Computed values

Al20Cu3S32 (space group P-43m, No. 215), spin polarisation off | DFT-r2SCAN | E_f -1.17 eV per atom
ZnCd2Se3(010) surface (space group Cc, No. 9) | r²SCAN+rVV10 | ionization potential (IP) 6.00 eV
Sn2Ni2TiSc (space group R3m, No. 160) | r²SCAN+rVV10 | magnetic moment per atom 0.00 μB per atom
TaCuO3 (space group C2/m, No. 12) | r²SCAN+rVV10 | E_f -2.30 eV per atom
GaLaSi (space group I41md, No. 109) | r²SCAN+rVV10 | magnetic moment per atom 0.00 μB per atom
Ruddlesden–Popper TiNdNaO4 (space group P4/nmm, No. 129) | DFT-HSE06 (remark: 4f levels left out) | calculated Eg (direct) 4.35 eV | calculated band gap with SOC 4.29 eV
AlAcO3 (space group Pm-3m, No. 221), start: r²SCAN | G0W0@r²SCAN | smallest direct quasiparticle gap from G0W0 on top of r2SCAN 6.26 eV | energy difference between the lowest direct and fundamental quasiparticle gaps (G₀W₀, r²SCAN starting point) 0.00 eV
AuPd2La (space group Pmma, No. 51) | DFT-r2SCAN | crystallographic density Dx 11.07 g/cm3 | decomposition energy (negative if stable) 23 meV/atom | cohesive energy 4.67 eV per atom | density of states at the Fermi energy 0.27 per eV per atom
PaSbO5 (space group C2/c, No. 15) | DFT-r2SCAN | modulus of rigidity (G) 88 GPa | tensile modulus 229 GPa
HfSr2S4 (space group Pbam, No. 55) | DFT-r2SCAN | V/N 25.0 A^3/atom
ReW4(113) surface (space group Fmmm, No. 69) | DFT-r2SCAN | WF 4.72 eV
ScAgPo2 (space group P-3m1), neutral Ag vacancy, Ag-rich | r²SCAN+rVV10 | formation energy -0.45 eV